Computed values

HfPt2S8Ti (space group No. 10) was studied in r2SCAN+D3(BJ), where its theoretical E_g^dir equals 0.785 eV.
Within PBEsol, AlGaIn2O6 (space group No. 8) (-0.5% biaxial strain in the (010) plane) is found to have a theoretical E_g^dir of 1.964 eV.
Within HSE06, BaGe2O6Zn (space group No. 148) (on the lattice of SrZnGe2O6) is found to have a theoretical E_g^dir of 5.322 eV, a harmonic mean of the directional hole effective masses of 1.690 m0, a Voigt–Reuss–Hill shear modulus of 58.16 GPa, a polycrystalline Young's modulus (Hill) of 154.6 GPa, a C11 of 294.2 GPa and a C12 of 109.8 GPa.
Ba2O6SeZn (space group No. 225) (+2.4% uniaxial strain along [001]) was studied in HSE06, where its theoretical E_g^dir equals 1.352 eV, its E(ε) − E(0) equals 1.285 meV per atom and its uniaxial stress (tension positive) equals 1.491 GPa.
Within HSE06, AgLiSSe2Si (space group No. 4) is found to have a theoretical E_g^dir of 3.070 eV and a median optical transition energy of 6.909 eV.
Within HSE06, NaPb2GaO4 (space group I-42m) (on the lattice of NaCd2GaO4) is found to have a theoretical E_g^dir of 2.063 eV.
LaVSe4 (space group I41/a) was studied in HSE06, where its theoretical E_g^dir equals 1.195 eV.
AsMg2N3 (space group No. 36) was studied in rev-vdW-DF2, where its theoretical E_g^dir equals 3.004 eV.
Ba2S2Te2Zr (space group No. 139) (+3% uniaxial strain along [001], other dimensions held) was studied in r2SCAN, where its theoretical E_g^dir equals 0.346 eV.
Ag2AlGaTe4 (space group No. 82) was studied in LDA, where its theoretical E_g^dir equals 0.511 eV.
Within TPSS, Lu2O7TaY (space group No. 63) (+1.5% biaxial strain in the (001) plane) is found to have a theoretical E_g^dir of 3.515 eV.
WAlO4 (space group C2/m) (+1% biaxial strain in the (100) plane) was studied in HSE06, where its theoretical E_g^dir equals 2.382 eV, its E(ε) − E(0) equals 2.535 meV per atom and its average in-plane normal stress (+ tensile, − compressive) equals 4.379 GPa.